r2SCAN gives Li8Fe2Pd9 [P-3m1] an E_form of -0.34 eV atom⁻¹.